Computed values

Q: What does optB86b-vdW on r2SCAN geometries give for a Zn interstitial in Ta (elemental tantalum) (Im-3m) (remark: not checked against measurements)?
A: The solution energy (against bulk Zn) is 4.05 eV.